Computed values

formula, case, theory, remark, result
the reaction cyclo[C(CHO)CHCHCHCH]* + O* → cyclo[C(CO)CHCHCHCH]* + OH* on Ir(100), -, rev-vdW-DF2, -, C-H distance in the transition state (breaking bond) 1.43 Å; H-O distance in the transition state (forming bond) 1.19 Å; magnitude of the transition state's imaginary frequency (rigid slab) 1330 cm-1; net Bader charge on the adsorbate in the transition state -1.07 e; zero-point correction to the forward barrier -0.13 eV
reaction Rh(C2H4)2(acac)* → Rh(CH3C(O)CHC(CH2)O)(C2H4)2* + H* on Rh(111) precovered with 5.7 NH per nm², "1.57 nm² cell, acac: acetylacetonate", rev-vdW-DF2, "the barrier may be far too high, as the path may not begin at the reactant's lowest pose", C-H distance in the transition state (breaking bond) 1.42 Å; magnitude of the transition state's imaginary frequency (rigid slab) 747 cm-1; net Bader charge on the adsorbate in the transition state -0.52 e; zero-point correction to the forward barrier -0.21 eV
the reaction CH3CH(CH3)OH* → CH3C(CH3)OH* + H* on Mo(110) precovered with 2.3 (EtCp) per nm², 1.75 nm² cell, rev-vdW-DF2, -, C-H distance in the transition state (breaking bond) 1.66 Å; magnitude of the transition state's imaginary frequency (rigid slab) 714 cm-1; net Bader charge on the adsorbate in the transition state -0.51 e; zero-point correction to the forward barrier -0.20 eV